DFT results

We ran PBEsol, harmonic on Tc₂TaSb [Fm-3m, No. 225] (element: Sb) and found that its lowest non-acoustic phonon frequency at Γ using the PBEsol functional (negative values denote imaginary modes) is 135 cm⁻¹, its PBEsol wavenumber of the highest mode at q = 0 with no LO-TO correction is 234 cm⁻¹, its lowest cell-doubling zone-boundary phonon frequency from PBEsol (imaginary frequencies given as negative) is 87 cm⁻¹, its PBEsol minimum phonon frequency ω_min (negative if imaginary, otherwise set to 0) is 0 cm⁻¹, its PBEsol highest phonon frequency ω_max is 255 cm⁻¹ and its PBEsol mean phonon frequency ⟨ω⟩ is 165 cm⁻¹. When PtAu2 [I4/mmm] (element: Au) is calculated with PBEsol, harmonic, the lowest non-acoustic phonon frequency at Γ using the PBEsol functional (negative values denote imaginary modes) is 81 cm⁻¹, the PBEsol wavenumber of the highest mode at q = 0 with no LO-TO correction is 154 cm⁻¹, the lowest cell-doubling zone-boundary phonon frequency from PBEsol (imaginary frequencies given as negative) is 41 cm⁻¹, the PBEsol minimum phonon frequency ω_min (negative if imaginary, otherwise set to 0) is 0 cm⁻¹, the PBEsol highest phonon frequency ω_max is 171 cm⁻¹ and the PBEsol mean phonon frequency ⟨ω⟩ is 104 cm⁻¹.